[PBE] Mn5Ni3Al5 (R3m): unit-cell edge length a = 12.44 Å, c-axis length = 7.573 Å